{"compound": "Mo2Si(211)", "space_group": "I4/mcm, No. 140", "method": "DFT (r2SCAN)", "electron work function [eV]": 4.5}
{"compound": "La3AuO", "space_group": "Pnma, No. 62", "method": "DFT (r2SCAN)", "E_form [eV per atom]": -1.6}
{"compound": "In27SbP26", "space_group": "F-43m, No. 216", "method": "r2SCAN+rVV10", "bulk modulus B_0 [GPa]": 69}
{"compound": "Be15RuO16(021)", "space_group": "Cm, No. 8", "method": "DFT (r2SCAN)", "surface energy γ [J m⁻²]": 1.1}
{"compound": "LiGeTe2", "space_group": "P-1, No. 2", "experiment": "LiGeTe2 (triclinic): density = 4.9 g/cm³ (X-ray density)", "method": "r2SCAN+rVV10", "volumetric mass density [g/cm^3]": 4.91, "E_hull (compound itself excluded from the hull) [meV per atom]": -7, "E_coh [eV per atom]": 3.16}
{"compound": "Hf5BN4", "space_group": "I4/m", "system": "(001) surface", "method": "the study of adsorption in HSE06 (starting from r2SCAN's structures)", "HSE06 adsorption energy of H [eV]": -0.163}
{"compound": "Ni3RhSi4(110)", "space_group": "P21/m, No. 11", "system": "no spin", "method": "RPBE", "electron work function [eV]": 4.5}
{"compound": "NaMn6(P3O10)(P2O7)2", "space_group": "P21/m", "method": "r2SCAN+U", "remark": "the magnetic order is undecided", "net magnetic moment μ [μ_B/atom]": 0.0}
{"compound": "Th5RuSb3(21-30)", "space_group": "P63/mcm, No. 193", "method": "r2SCAN+rVV10", "electron work function [eV]": 3.6}
{"compound": "Pb2SbCl", "space_group": "R-3m, No. 166", "method": "hybrid DFT (HSE06)", "net magnetic moment μ [μ_B/atom]": 0.0}
{"compound": "Hf3Be2B4(001)", "space_group": "C2/m, No. 12", "method": "DFT (r2SCAN)", "surface energy γ [J m⁻²]": 2.8}
{"compound": "wurtzite ZnO(10-10)", "space_group": "P63mc, No. 186", "method": "the study of adsorption in HSE06+D4 (starting from r2SCAN+U's structures)", "HSE06-D4 adsorption energy of CO [eV]": -0.49}
{"compound": "Sr4Sn11MoO16", "space_group": "P1, No. 1", "method": "DFT (r2SCAN)", "bulk modulus B_0 [GPa]": 35}
{"compound": "Cu3Au-type Ag3Au", "method": "DFT (r2SCAN)", "shear modulus G [GPa]": 30, "E [GPa]": 82}
{"compound": "BiInO3", "space_group": "Pna21, No. 33", "method": "DFT (r2SCAN)", "volumetric mass density [g/cm^3]": 8.73, "E_hull (compound itself excluded from the hull) [meV per atom]": 29, "E_coh [eV per atom]": 4.18}
{"compound": "SrAl2O4", "space_group": "P21/c, No. 14", "method": "DFT (r2SCAN)", "electronic contribution to the dielectric constant": 2.77, "lowest optical phonon frequency at Γ [cm⁻¹]": 59, "highest Γ-point phonon frequency including LO–TO splitting [cm⁻¹]": 928}